Simulation summary

Crystal & Space group & Case & Method & Remark & Result \\
\hline
Ho2O3 & P-3m1 & - & HSEsol & not the ground state & largest spin moment on one atom 3.940 μB \\
Nb2Ga3Al3 & P-4m2 & neutral Ga vacancy (site 3 of 3), 32-atom cell, from the pure elements & BEEF-vdW & - & defect formation energy 2.2 eV \\